crystal, space group, case, functional, result
TaRuRhCo, Pmmm, -, PET-OMat-S (machine-learned potential), incompressibility 245 GPa
tetragonal TaNbCo6, No. 123, at p = 8 GPa, r2SCAN, calculated energy band gap 0.0 eV